Zn3HgCdS5 in R3m, no. 160 / Stillinger-Weber (force field) / second-order elastic constant C44: 25.46 GPa / Poisson's ratio (Hill): 0.333 / polycrystalline longitudinal elastic wave velocity vl: 4.971 km s⁻¹ / vt (polycrystal): 2.490 km s⁻¹ / Debye temperature from elastic constants: 298.0 K
NbTa3Si4C8 in P3m1, no. 156 / GGA-PBEsol / DOS within ~0.4 eV of EF: 0.238 states/eV per atom
C (carbon) in R-3m, no. 166, 2D sheet, 3 layers / r2SCAN+rVV10 / cleaving energy: 0.36 J m⁻²
1T-tin disulfide / PBE+D3(BJ) / length of lattice vector a: 3.667 Å / c: 5.800 Å / volumetric mass density: 4.494 g/cc / ⟨dNN⟩: 2.582 Å / average interlayer spacing: 5.800 Å [experimental value: a = 3.64, c = 5.87 Å (trigonal), density = 4.5 g/cm³ (288 to 298 K)]
Fe2BaS3(110) slab in Cmcm, no. 63, 19.8 Å film / GGA-PBEsol (remark: doubtful) / ⟨dNN⟩: 2.312 Å / film thickness measured between the outermost atomic centers: 18.68 Å / minimum atomic pair distance r_min: 2.134 Å
MoTi3N2(010) slab in Imm2, no. 44, 6.3 Å film / GGA-PBE / work function φ: 3.51 eV
ZrN (zirconium nitride) in P63/mmc, no. 194, neutral missing N atom, 36-atom cell, N-rich / SevenNet-l3i5 (machine-learned potential) / formation energy: 3.00 eV
TiSi (titanium monosilicide) in Cmmm, no. 65 / LDA (VWN) / DOS within ~0.2 eV of EF: 0.569 states/eV per atom
SnHf2SiO8 in I-4m2, no. 119 / GGA-PBE (remark: doubtful: the cell and its end members may not have kept one structure) / mixing energy relative to HfSiO4 and HfSnO4 in the I41/amd structure: 33.06 meV/atom
In4TeSeS2 in Cm, no. 8, 2D sheet, 2 layers / r2SCAN+rVV10 (remark: doubtful) / IP: 6.12 eV
Ni3PdGe2Si2 in Pm, no. 6 / PET-OMat-S (machine-learned potential) / atomic volume: 13.6 Å^3/atom
Rh3Si2 in P-3m1, neutral Rh vacancy (11-fold site), 30-atom cell / GGA-PBEsol / mean outward NN displacement Δr around the defect: -0.058 Å / maximum host-atom displacement Δr_max: 0.221 Å
RuTiO4(010) slab in Cmmm, no. 65, 6.6 Å film / MACE-MPA-0 (machine-learned potential) / surface energy: 0.34 J m⁻²
TaNb5N6 in P-62m, (10-10) surface, 13.3 Å film / r²SCAN / surface energy: 3.20 J m⁻²
Ti2CN in P4/mmm, no. 123 / r2SCAN+rVV10 / vt (polycrystal): 6.418 km s⁻¹ / Debye temperature from elastic constants: 988.1 K
Al2Ga2N2AsP in P2, no. 3 / GGA-PBEsol (remark: doubtful) / DOS within ~0.4 eV of EF: 0.096 states/eV per atom
ZrHfC2 in R-3m, no. 166, neutral Hf antisite on the Zr site, 28-atom cell, from the pure elements / PET-OMat-S (machine-learned potential) / formation energy: -0.17 eV
ZnSiN2 (zinc silicon nitride) in R-3m, no. 166, (11-20) slab, 8.5 Å film / PET-OMat-S (machine-learned potential) / surface energy: 1.37 J m⁻²
PtCoSi2(001) slab in P21, no. 4, 14.1 Å film / GGA-PBE / work function φ: 5.07 eV
Zn2CaSb2 in P-3m1, no. 164 / LDA (VWN) (remark: doubtful) / DOS within ~0.2 eV of EF: 0.050 states/eV per atom
Al4GeO8(001) slab in C2/m, no. 12, 15.1 Å film / r²SCAN / conduction band minimum below the vacuum level: 4.09 eV
SnTiSe4O12 in P-1, no. 2 / r2SCAN+rVV10 (remark: doubtful: it includes the strain energy of another functional's geometry) / mixing energy relative to SnSe2O6 and TiSe2O6 in the P21/c structure: -0.929 meV/atom
SnPtS2Se2 in C2/m, sheet, 3 layers / r2SCAN+rVV10+SOC / conduction band minimum below the vacuum level: 4.99 eV
SnSiO4 in P21, no. 4 / GGA-PBEsol / average distance from Sn to its 5 nearest neighbors: 2.047 Å